| crystal | space group | case | method | remark | density of states within about 0.2 eV of the Fermi level [states/eV per atom] |
|---|---|---|---|---|---|
| NbW2CrP2(110) surface | P4mm, #99 | 6.8 Å film | r2SCAN | doubtful | 0.534 |
| TiMoN2(11-20) surface | P-6m2, #187 | 4.3 Å film | PBE | - | 0.723 |